First-principles data

formula, symmetry, system, method, remark, result
In9Ga3Se9Te2S, P31m, -, LDA, doubtful: it includes the strain energy of another functional's geometry, formation energy referenced to the P3m1 phases of In₃GaSe₃S and In₃GaSe₃Te -4.596 meV/atom
Fe₂Ni(101̄0) slab, "P3̄m1, no. 164", t_film = 7.0 Å, EAM (force field), -, surface formation energy 1.90 J/m2
CuAl2-type Ta₂Ni(101) slab, -, t_film = 9.6 Å, PBE, -, surface formation energy 2.71 J/m2
beta-InSe, P63/mmc, "sheet, 3 layers", r2SCAN, -, E_vac − E_VBM 5.80 eV